First-principles data

Q: What does revTPSS give for monoclinic RbLiCd3O4 (rubidium lithium cadmium oxide) [No. 8] (remark: doubtful: it includes the strain energy of another functional's geometry)?
A: The formation energy per atom is -1.18 eV per atom.